{"formula": "amorphous SiO₂ with a surface OH density of 4.1 nm⁻²", "case": "band of the rock of CH3 bonded to C (mixed with the C-C stretch of CH2 bonded to C and Si; wag of CH2 bonded to C and Si; the lower in wavenumber of 2 such; one mode per cell) at the reacting site before the step O-H* + O-Si(nPr)Cl2* → (O)2Si(nPr)Cl* + HCl (earlier: Si(nPr)Cl3 binds at O-H and loses Cl as HCl), 1.5 nm² surface cell", "xc": "DFT (PBEsol)", "remark": "not checked against measurements; one small patch, and a learned potential made the glass; rough, from few k-points", "infrared intensity (per cell, summed over both in-plane directions) [km/mol]": 11}